Q: What does DFT (PBEsol) give for a neutral Ti interstitial in Ti2CSn MAX phase in P63/mmc (32-atom cell)?
A: The density of states within about 0.4 eV of the Fermi level is 0.536 states/eV per atom.